DFT results

PET-OMat-S (machine-learned potential) gives Pb5Se4Te [Immm] (remark: without LO-TO splitting) a highest phonon wavenumber at q = 0 (without LO–TO splitting) of 136 cm^-1.
MACE-MPA-0 (machine-learned potential) predicts that Cr2Rh5 [C2/c] (remark: without LO-TO splitting) has a highest phonon wavenumber at q = 0 (without LO–TO splitting) of 241 cm^-1.
PBEsol gives NbCr [Pm-3m] (remark: without LO-TO splitting) a highest phonon wavenumber at q = 0 (without LO–TO splitting) of 280 cm^-1.
MACE-MPA-0 (machine-learned potential) predicts that Ti4NiAl7 [Immm] (remark: without LO-TO splitting) has a highest phonon wavenumber at q = 0 (without LO–TO splitting) of 333 cm^-1.
PBEsol predicts that Rh2Ni [Pmmn] (remark: without LO-TO splitting) has a highest phonon wavenumber at q = 0 (without LO–TO splitting) of 246 cm^-1.
PET-OMAD-S (machine-learned potential) gives LaRhPdIn2 [P4/nmm] (remark: without LO-TO splitting) a highest phonon wavenumber at q = 0 (without LO–TO splitting) of 209 cm^-1.
PBEsol gives Ti5PtZn2 [I4/mmm] (remark: without LO-TO splitting) a highest phonon wavenumber at q = 0 (without LO–TO splitting) of 307 cm^-1.
PET-MAD-S 1.6 (machine-learned potential) gives V4AuAsN2 [P-6m2] (remark: without LO-TO splitting) a highest phonon wavenumber at q = 0 (without LO–TO splitting) of 587 cm^-1.
PET-OMAD-S (machine-learned potential) predicts that Ba5RhAu2 [Pbam] (remark: without LO-TO splitting) has a highest phonon wavenumber at q = 0 (without LO–TO splitting) of 112 cm^-1.
MACE-MPA-0 (machine-learned potential) predicts that NiAu5Cu6 [Cmmm] (remark: without LO-TO splitting) has a highest phonon wavenumber at q = 0 (without LO–TO splitting) of 196 cm^-1.
PET-OMAD-S (machine-learned potential) predicts that Nb8In [I4/mmm] (remark: without LO-TO splitting) has a highest phonon wavenumber at q = 0 (without LO–TO splitting) of 197 cm^-1.
PBEsol gives Ta2Nb4CN5 [C2/m] (remark: without LO-TO splitting) a highest phonon wavenumber at q = 0 (without LO–TO splitting) of 738 cm^-1.
PET-MAD-S 1.6 (machine-learned potential) predicts that In3BiSe [P21/m] (remark: without LO-TO splitting) has a highest phonon wavenumber at q = 0 (without LO–TO splitting) of 181 cm^-1.
PET-OMat-S (machine-learned potential) gives MgCu2SiSe3Te [Cm] (remark: without LO-TO splitting) a highest phonon wavenumber at q = 0 (without LO–TO splitting) of 380 cm^-1.
rVV10 gives Zr2S3Se [Pmn21] (remark: without LO-TO splitting) a highest phonon wavenumber at q = 0 (without LO–TO splitting) of 320 cm^-1.
PBEsol predicts that Ta2Mn3Si [P63/mmc] (remark: without LO-TO splitting) has a highest phonon wavenumber at q = 0 (without LO–TO splitting) of 453 cm^-1.